DFT results

compound; system; theory; remark; result
unsupported (001) nanosheet comprising 8 cationic layers of orthorhombic Pca21-Hf₀.₅Zr₀.₅O₂; polar axis: c, ordering: alternate Hf and Zr planes, cell area: 26 Å², adsorbed per face: 2 H₂O/cell, positive-to-negative face transfer: 1 H⁺/cell; r2SCAN+rVV10; not checked against measurements; "mean cation Bader charge QB in cation layer 7 from the positively polarised surface 2.67 e; mean cation Bader charge QB in cation layer 8 from the positively polarised surface 2.68 e"
delta-WC; -; optB88-vdW//rev-vdW-DF2; not checked against measurements; "ΔGf(200 °C), harmonic approximation -0.196 eV/atom; ΔGf(300 °C), harmonic approximation -0.194 eV/atom; ΔGf(400 °C), harmonic approximation -0.192 eV/atom"